tetragonal CdGaBO4 [No. 82]
functional: r²SCAN
density: 5.20 g/cm³
decomposition energy (negative if stable): 9 meV atom⁻¹
cohesive energy per atom: 5.12 eV per atom

monoclinic Hg5Se [No. 12]
functional: HSE06
calculated E_gap: 0.0 eV

monoclinic La2FeGaO6 [No. 14]
functional: HSE06
calculated Eg (direct): 3.44 eV
calculated band gap including spin-orbit coupling: 3.43 eV

monoclinic SrLa2WO7 [No. 14]
functional: r2SCAN+rVV10
bulk modulus K: 113 GPa

cubic Mn2RuGe [No. 216]
functional: r²SCAN
γ (most stable face and termination): 1.36 J m-2
work function of the most stable termination of the lowest-energy surface: 4.45 eV

tetragonal Cd2GeSiAs4 [No. 82]
functional: r²SCAN
density: 5.28 g/cm³
decomposition energy (negative if stable): 0 meV atom⁻¹
cohesive energy per atom: 2.95 eV per atom

triclinic nitronium hexafluoroarsenate [No. 2]
functional: r2SCAN+rVV10
heat of formation: -1.7 eV per atom

triclinic Pb8Ge7WF48 [No. 2]
functional: PBE0
calculated E_gap: 3.0 eV

tetragonal TbNi2GeP(103) surface [No. 107]
functional: RPBE
remark: on the NiGe side of (103), next to Ge, Ni and Tb
RPBE dissociative adsorption energy of H2 (adjacent fragments): 0.27 eV

orthorhombic Sr23Hf4RuO32 [No. 65]
functional: r²SCAN
elastic shear modulus: 59 GPa
Young's modulus E: 146 GPa

rhombohedral Nb2Cr2C3(0001) surface [No. 166]
functional: PET-MAD, on structures that it relaxed and DFT didn't
remark: on (0001), next to Cr
dissociation barrier of adsorbed H2O (MLIP, on MLIP-relaxed structures): 0.51 eV
MLIP transition-state energy for H2O dissociation on MLIP-relaxed structures: -0.19 eV
dissociative adsorption energy of H2O with fragments on neighboring sites, relaxed and evaluated with a machine-learned potential: -2.17 eV

MgCd4S5 [P3m1]
functional: the study of doping limits (r2SCAN, against HSE06's band edges)
n-type doping limit below the conduction band minimum: -0.67 eV
p-type pinning level E_pin − E_VBM: -0.02 eV

monoclinic Zr2BeAs [No. 11]
functional: r²SCAN
magnetic moment: 0.0 μ_B/atom

brookite TiO2 [Pbca]
functional: HSE06
low-frequency dielectric constant: 61
measured: static permittivity = 78 (brookite)

tetragonal MnGaSn [No. 129]
functional: r²SCAN
elastic shear modulus: 38 GPa
Young's modulus E: 97 GPa

tetragonal lithium calcium silicate [No. 121]
functional: evGW0 from r2SCAN
Eg^dir (evGW₀): 9.46 eV

orthorhombic NaScTiO4(010) surface [No. 26]
functional: r²SCAN
surface energy per unit area: 0.9 J m-2

wurtzite magnesium telluride [No. 186]
functional: HSE06
magnetic moment: 0.0 μ_B/atom

rhombohedral ZnAlBiTe(01-18) surface [No. 160]
functional: r2SCAN+rVV10
surface energy per unit area: 0.5 J m-2

tetragonal CeCoIn5 [No. 123]
functional: r²SCAN
formation energy E_f of the most favorable swap defect between two different elements: 1.76 eV

orthorhombic Sc3Ni2Ga9 [No. 71]
functional: r2SCAN+rVV10
density: 6.62 g/cm³
decomposition energy (negative if stable): 27 meV atom⁻¹
cohesive energy per atom: 4.11 eV per atom
electronic density of states at the Fermi level N(EF): 0.35 per eV per atom

tetragonal zirconium oxide [No. 137], Cu_i
functional: the study of a defect (r2SCAN, against HSE06's band edges)
E_form (mid-gap Fermi level, growth conditions favoring the defect): 2.88 eV
Cu_i formation energy (EF at midgap, elemental Cu reference): 2.88 eV

monoclinic HfZr5BN5 [No. 12], no spin
functional: r²SCAN
density: 8.00 g/cm³
cohesive energy per atom: 7.16 eV per atom
electronic density of states at the Fermi level N(EF): 0.289 per eV per atom

orthorhombic SrNbO3 [No. 62], S_i
functional: r²SCAN
remark: with the framework broken
S binding energy (one added atom): -0.94 eV

monoclinic cadmium phosphorus triselenide [No. 12]
functional: r2SCAN+rVV10
magnetic moment: 0.0 μ_B/atom

tetragonal Ta2Pd9Ag(113) surface [No. 123]
functional: r²SCAN
surface energy per unit area: 1.7 J m-2

tetragonal CaV4O9 [No. 85]
functional: HSE06
calculated E_gap: 4.0 eV

orthorhombic InAlN2 [No. 26]
functional: r²SCAN
elastic shear modulus: 85 GPa
Young's modulus E: 220 GPa

monoclinic MgNiSi2 [No. 11], dilute-limit Al incorporation
functional: r²SCAN
Al solution energy E_sol: -0.13 eV
solution energy of Al at the solubility limit: 0.66 eV
Al impurity relaxation volume Ω_rel: 3.6 Å^3

tetragonal Nb2Ga3Al3 [No. 115]
functional: r²SCAN
magnetic moment: 0.0 μ_B/atom

ZnAu2SiO4 [Pc]
functional: HSE06
calculated Eg (direct): 2.92 eV

orthorhombic CdAlBiTe [No. 25]
functional: r²SCAN
magnetic moment: 0.0 μ_B/atom